Computed values

Task: estimate the DFT-PBEsol result for an isolated sheet of TiReS4 (ε_biax = +0.75% in plane).
Answer: average DOS within approximately ±0.2 eV of the Fermi level 0.307 states/eV per atom, strain energy 1.265 meV/atom and average in-plane stress (tensile positive) 1.075 N/m

Q: What does PBE+D3(BJ) give for CdSn3O4 (Pmm2) (external pressure of 4.5 GPa)?
A: The average DOS within approximately ±0.2 eV of the Fermi level is 0.126 states/eV per atom.

Q: What does DFT-PBE give for rock-salt ZnTe?
A: The average DOS within approximately ±0.2 eV of the Fermi level is 0.504 states/eV per atom and the average electron speed at the Fermi level is 6.293 10⁵ m/s.

Q: What does DFT-PBE give for TiMo2Al (Fm-3m) (constrained to the TiRu2Al lattice)?
A: The average DOS within approximately ±0.2 eV of the Fermi level is 1.301 states/eV per atom and the average electron speed at the Fermi level is 3.399 10⁵ m/s.

Task: estimate the PW91 result for Ni4GeSi (P-6m2) (external pressure of 12 GPa).
Answer: average DOS within approximately ±0.2 eV of the Fermi level 0.560 states/eV per atom

Task: estimate the DFT-PBE result for In4NPAs2 (R3m) (uniaxial strain ∥ [0001]: -4.5%, transverse dimensions constant).
Answer: average DOS within approximately ±0.2 eV of the Fermi level 0.081 states/eV per atom, strain energy 19.72 meV/atom and axial stress under uniaxial loading (tensile positive) -5.606 GPa

Q: What does DFT-PBE give for an isolated sheet of ZrSnSe4 (ε_biax = +1.6% in plane)?
A: The average DOS within approximately ±0.2 eV of the Fermi level is 0.198 states/eV per atom.

Task: estimate the DFT-PBE result for HfCd (P4/nmm).
Answer: average DOS within approximately ±0.2 eV of the Fermi level 0.565 states/eV per atom, average electron speed at the Fermi level 4.521 10⁵ m/s, isotropically averaged Drude plasma energy 4.535 eV, Drude plasma frequency for light polarized in the basal plane 4.768 eV, intraband plasma frequency ω_p (E ∥ c) 4.032 eV and (ρλ)_avg over directions 15.52 10⁻¹⁶ Ω m²

Q: What does RPBE give for AgAuCuBi (P3m1)?
A: The average DOS within approximately ±0.2 eV of the Fermi level is 0.410 states/eV per atom and the average electron speed at the Fermi level is 7.773 10⁵ m/s.

Task: estimate the LDA (VWN) result for AgZn3 (P-6m2) (+2.4% biaxial strain parallel to (0001)) (remark: doubtful).
Answer: average DOS within approximately ±0.2 eV of the Fermi level 0.241 states/eV per atom and average electron speed at the Fermi level 11.23 10⁵ m/s

Q: What does DFT (LDA) give for CoNiCu2 (P3m1) (-2.4% biaxial strain in the (0001) plane)?
A: The average DOS within approximately ±0.2 eV of the Fermi level is 0.677 states/eV per atom, the spin polarization around the Fermi energy is -33.04 % and the largest atomic spin magnetic moment is 1.529 μ_B.

Task: estimate the DFT-PBE result for Ni3Cu3Sb2 (Pmm2).
Answer: average DOS within approximately ±0.2 eV of the Fermi level 0.526 states/eV per atom

Q: What does DFT-PBE give for SrAg2Si2 (I4/mmm) (at 3 GPa)?
A: The average DOS within approximately ±0.2 eV of the Fermi level is 0.287 states/eV per atom.

Task: estimate the RPBE result for AuCuSn2 (Pnnm).
Answer: average DOS within approximately ±0.2 eV of the Fermi level 0.344 states/eV per atom

Task: estimate the DFT-PBEsol result for TaNbP2 (P4/mmm) (remark: doubtful).
Answer: average DOS within approximately ±0.2 eV of the Fermi level 0.718 states/eV per atom and average electron speed at the Fermi level 6.271 10⁵ m/s

Q: What does DFT (LDA) give for ZrMoS4 (P2/m)?
A: The average DOS within approximately ±0.2 eV of the Fermi level is 0.688 states/eV per atom and the largest atomic spin magnetic moment is 0.000 μ_B.